{"formula": "cesium gold sulfide (CsAu3S2)", "sg": "P-3m1", "case": "temperature: 300", "xc": "Boltzmann equation in PET-MAD, on a structure that the potential relaxed and DFT didn't", "mean phonon thermal conductivity κ_ph at 300 K from the Peierls-Boltzmann equation with a learned interatomic potential [W/mK]": 0.39, "lattice thermal conductivity along the most conductive direction at 300 K from the Boltzmann transport equation with a machine-learned potential [W/mK]": 0.48, "κ_L along the lowest-κ direction at 300 K (MLIP, BTE) [W/mK]": 0.22, "ratio of largest to smallest principal lattice thermal conductivity at 300 K from the phonon Boltzmann equation with a machine-learnt potential": 2.21, "isotropic average of κ_l at 300 K in the absence of isotopic disorder (MLFF-based Boltzmann transport calculation) [W/mK]": 0.39, "MLIP-BTE average phonon linewidth normalized by frequency at 300 K [%]": 5.74}